DFT results

Compound; Case; Method; Remark; Computed average majority-spin Pb s-level energy in the gap above the valence-band edge [eV]; Computed lowest energy of the majority-spin Pb s-like state in the forbidden gap, measured from the valence-band maximum [eV]; Computed top of the spin-majority Pb s states within the gap relative to the valence band maximum [eV]; Majority-spin in-gap Pb s level occupation [%]; Pb projection of the majority-spin Pb s-like in-gap band [%]
rhombohedral InGaZnO4 (R3m) with Pb substituting for 25% of the In (3.1×10²¹ dopants per cm³); crystal with Ga and Zn in separate layers, periodic array of neutral dopants, at the undoped r2SCAN lattice, no spin-orbit coupling; HSE06 on r2SCAN geometries; "not checked against measurements; its carriers are neither clearly free nor bound"; 2.19; 2.17; 2.21; 100; 39